First-principles data

Calculations on a free-standing (110) film of 16 cation layers cut from monoclinic (P21/c) ZrO2 (bare) with r2SCAN+rVV10 (remark: the same calculation in HSE06 missed its lab check; the k-mesh can miss a band edge) yield an ionisation energy from the bulk band edge (mean of both faces) of 6.12 eV.

With one-shot HSE06 on r2SCAN+rVV10 orbitals and geometries, we obtain for an unsupported 6-cation-layer Hf0.5Zr0.5O2 (010) slab cleaved from the monoclinic P21/c phase (layered Hf/Zr ordering, 2 adsorbed HCl per face, 27 Å² surface cell) (remark: this method missed its lab check; sensitive to the arrangement of H; the k-mesh can miss a band edge) an ionisation energy from the bulk band edge (mean of both faces) of 9.21 eV.

With r2SCAN+rVV10, we obtain for a freestanding (001)-oriented HfO2 thin film 3 cation layers thick, cut from the ferroelectric orthorhombic Pca2_1 phase (bulk P ∥ c, clean slab) (remark: not checked against measurements; it may have no barrier to the lower form; only metastable; the k-mesh can miss a band edge) an ionization potential of the positively poled surface of 4.60 eV, an ionisation potential at the negatively polarised face of 7.22 eV, a depth of the conduction band minimum below the vacuum level of the positive polar face of 2.39 eV, a P− surface electron affinity of 5.02 eV and a theoretical band-gap energy (counting any surface states) of 2.2 eV.

Calculations on a free-standing (100) film of 8 cation layers cut from body-centred tetragonal (P42/mnm) ZnO (clean slab, indexed to a 5.5 × 5.5 × 3.3 Å bulk cell) with r2SCAN+rVV10 (remark: the same calculation in HSE06 missed its lab check; the k-mesh can miss a band edge) yield an ionisation energy from the bulk band edge (mean of both faces) of 6.08 eV.

With one-shot HSE06 on r2SCAN+rVV10 orbitals and geometries, we obtain for free-standing wz-AlN(10-10) (bulk space group P6_3mc, thickness of 8 cation layers) (no adsorbates) (remark: this method missed its lab check; the k-mesh can miss a band edge) an ionisation energy from the bulk band edge (mean of both faces) of 6.81 eV.

With one-shot HSE06 on r2SCAN+rVV10 orbitals and geometries, we obtain for the 10-cation-layer free-standing (110) slab of NaCl-type MgO (Fm-3m) (bare slab, in-plane cell relaxed, areas from the unrelaxed cell) (remark: not checked against measurements; the k-mesh can miss a band edge) an IP (average of both sides) of 5.94 eV, an electron affinity averaged over both surfaces of 1.90 eV and a theoretical band-gap energy (counting any surface states) of 4.0 eV.